{"formula": "In2Al4P5Sb", "sg": "P3m1", "case": "neutral Al vacancy (site 4 of 4), 36-atom cell", "xc": "sX-LDA", "remark": "doubtful: the moment doesn't fit the electron count, so bands are partly filled on this k-mesh", "calculated largest gap near E_F [eV]": 0.617, "calculated HOMO-LUMO energy gap ΔE_HL [eV]": 0.000, "net spin magnetisation per cell [μ_B]": 2, "maximum spin magnetic moment on a single atom [μ_B]": 0.353}
{"formula": "ScBiO₃", "sg": "R3̄", "xc": "HSE06", "calculated largest gap near E_F [eV]": 3.370, "calculated HOMO-LUMO energy gap ΔE_HL [eV]": 3.370}
{"formula": "MgCdZn4Te6", "sg": "Pmm2", "case": "neutral Te vacancy (site 5 of 6), 24-atom cell", "xc": "CAM-B3LYP", "calculated largest gap near E_F [eV]": 4.707, "calculated HOMO-LUMO energy gap ΔE_HL [eV]": 4.707}
{"formula": "β-SO3", "sg": "P21/c", "xc": "mTASK", "calculated largest gap near E_F [eV]": 8.264, "calculated HOMO-LUMO energy gap ΔE_HL [eV]": 8.264}
{"formula": "ordered Sc₀.₁₂₅In₀.₈₇₅N", "sg": "C2/m", "xc": "HSE06", "calculated largest gap near E_F [eV]": 1.315, "calculated HOMO-LUMO energy gap ΔE_HL [eV]": 1.315}
{"formula": "Sr2BN2F", "sg": "Pnma", "case": "S substituting for N (6-fold site), 1 in 16", "xc": "r²SCAN", "remark": "doubtful", "calculated largest gap near E_F [eV]": 1.475}
{"formula": "InAl₅As₆", "sg": "R3", "xc": "TPSSh", "calculated largest gap near E_F [eV]": 2.250, "calculated HOMO-LUMO energy gap ΔE_HL [eV]": 2.250}
{"formula": "Rb₂OsF₂Cl₄", "sg": "C2/m", "xc": "TPSSh", "remark": "doubtful", "calculated largest gap near E_F [eV]": 1.474}
{"formula": "Ag₃PSe₄", "sg": "Pmn2₁", "case": "Cr_P defect, 1/4 substitution", "xc": "r²SCAN", "calculated largest gap near E_F [eV]": 0.534, "calculated HOMO-LUMO energy gap ΔE_HL [eV]": 0.000}
{"formula": "Sn₄Ge₂STe₅", "sg": "P3m1", "case": "Sb_Te defect (site 5 of 5), 1/20 substitution", "xc": "r2SCAN+rVV10", "remark": "doubtful: the cells may differ in a second way, such as a distortion that only some of them made, so their differences needn't come from the stated change", "calculated largest gap near E_F [eV]": 0.344}
{"formula": "cubic SrTiO3", "sg": "Pm-3m", "case": "Zn substituting for Ti, 1 in 8", "xc": "HSE06", "remark": "doubtful: the moment doesn't fit the electron count, so bands are partly filled on this k-mesh", "calculated largest gap near E_F [eV]": 2.906, "calculated HOMO-LUMO energy gap ΔE_HL [eV]": 0.000, "net spin magnetisation per cell [μ_B]": 0.749, "maximum spin magnetic moment on a single atom [μ_B]": 0.070, "measured": "undoped SrTiO3 (perovskite, Pm-3m): band gap = 3.26 eV"}
{"formula": "Tl₂PdCl₃Br", "sg": "Amm2", "case": "Te_Br defect, 1/4 substitution", "xc": "HSE06", "calculated largest gap near E_F [eV]": 0.772, "calculated HOMO-LUMO energy gap ΔE_HL [eV]": 0.772, "net spin magnetisation per cell [μ_B]": 1, "maximum spin magnetic moment on a single atom [μ_B]": 0.399}
{"formula": "CaMgTi2O6", "sg": "R3", "xc": "HSE06", "calculated largest gap near E_F [eV]": 5.330, "calculated HOMO-LUMO energy gap ΔE_HL [eV]": 5.330}
{"formula": "K2WO3S", "sg": "C2/m", "case": "neutral W vacancy, 28-atom cell", "xc": "HSE06", "calculated largest gap near E_F [eV]": 3.885, "calculated HOMO-LUMO energy gap ΔE_HL [eV]": 3.885}
{"formula": "SnGe₂SiO₈", "sg": "P2/m", "case": "neutral v_Si defect, cell size N_atoms = 48", "xc": "HSE06", "calculated largest gap near E_F [eV]": 1.883, "calculated HOMO-LUMO energy gap ΔE_HL [eV]": 1.805, "net spin magnetisation per cell [μ_B]": 4, "maximum spin magnetic moment on a single atom [μ_B]": 0.718}
{"formula": "In₃Ga₃Al₂N₈", "sg": "C222", "case": "Hg_Al defect, 1/4 substitution", "xc": "HSE06", "calculated largest gap near E_F [eV]": 1.484, "calculated HOMO-LUMO energy gap ΔE_HL [eV]": 0.000}